First-principles data

| Compound | System | Theory | Remark | Result |
|---|---|---|---|---|
| Sc(cyclo[CCHCHCHCH]) adsorbed on Al/Sc-terminated Al3Sc(111) precovered with 13.8 Al per nm² | surface cell area 1.16 nm² | optB88-vdW//rev-vdW-DF2 | the same calculation in rev-vdW-DF2 missed its lab check on clean surfaces; the surface itself rearranges | formation energy (reference species: Sc(s), CH4(g), H2(g)) 4.07 eV; change in adsorption energy relative to the clean surface (positive = weaker binding) -0.02 eV |
| TiCl2 adsorbed on Si/Ti-terminated Ti5Si3(0001) | - | r²SCAN+rVV10//rev-vdW-DF2 | the same calculation in rev-vdW-DF2 missed its lab check; run without spin, with rev-vdW-DF2's change with spin added; the program warned about an electronic state; some starts fell apart, so it may be short-lived | formation energy (reference species: Ti(s), HCl(g), H2(g)) -4.99 eV |
| Ti(NH2)I4* on N/Ti-terminated TiN(100) | - | optB88-vdW//rev-vdW-DF2 | the same calculation in rev-vdW-DF2 missed its lab check | formation energy referenced to solid Ti and gas-phase HI, NH3 and H2 -9.07 eV |
| F on O's site in amorphous In-Ga-Zn oxide (In:Ga:Zn = 2:1:2) | at an O site originally bonded to Ga at 1.82 Å, Ga at 1.85 Å, Zn at 1.98 Å, Fermi level at the conduction band minimum, against ½F2 and ½O2 | HSE06 hybrid DFT | a learned potential made the glass; not checked against measurements; one site in one model; includes a lasting rearrangement of the glass | defect formation energy, q = -1 0.97 eV |
| N on O's site in amorphous In-Zn oxide (In:Zn = 1:2) | at an O site originally bonded to Zn at 1.95 Å, Zn at 2.03 Å, In at 2.12 Å, In at 2.51 Å, Fermi level at the conduction band minimum, against ½N2 and ½O2 | r2SCAN meta-GGA | a learned potential made the glass; not checked against measurements, and a related check on crystals missed; one site in one model; includes a lasting rearrangement of the glass | defect formation energy, q = +1 4.92 eV |
| CHCCHC* on Al/Ir-terminated IrAl(110) | - | optB88-vdW//rev-vdW-DF2 | the same calculation in rev-vdW-DF2 missed its lab check | E_f (vs. CH4(g), H2(g)) 5.63 eV |
| AlHCp adsorbed on Al-terminated Al3Ti(110) | - | rev-vdW-DF2 | this method missed its lab check | formation energy (reference species: Al(s), CH4(g), H2(g)) 4.61 eV |
| Co(acac) adsorbed on Co/Si-terminated CoSi(100) | acac: acetylacetonate | RPBE//rev-vdW-DF2 | the same calculation in rev-vdW-DF2 missed its lab check | formation energy referenced to solid Co and gas-phase CH4, H2O and H2 6.43 eV |
| adsorbed NH on the Si termination of C49-TiSi2(021) (indexed with a < c < b) | - | r²SCAN+rVV10//rev-vdW-DF2 | the same calculation in rev-vdW-DF2 missed its lab check | E_f (vs. NH3(g), H2(g)) -0.83 eV |
| Ga vacancy near the interface of Al2O3 on GaN(0001) | 3.4 Å into the GaN from interface 1, the Ga face, (0001), of GaN against Al2O3, at a site bonded to 4 N, Fermi level at the VBM of GaN, against α-Ga | r2SCAN meta-GGA | one site in one model; not checked against measurements | formation energy (q = 0) 7.40 eV; formation energy (q = -1) 8.47 eV; formation energy (q = -2) 9.81 eV |
| MoH2 adsorbate on Mo3Si(110), Si-terminated | - | rev-vdW-DF2 | this method missed its lab check | ΔE_f vs. Mo(s) and H2(g) 0.55 eV |
| single H trapped at an O vacancy in amorphous Ga–Zn–O with an Ga:Zn cation ratio of 5:1 | mean over sites, Fermi level at the conduction band minimum, against ½O2 and ½H2 | DD-PBE0 | a learned potential made the glass; not checked against measurements | defect formation energy, q = +1 4.72 eV; defect formation energy, q = -1 3.87 eV |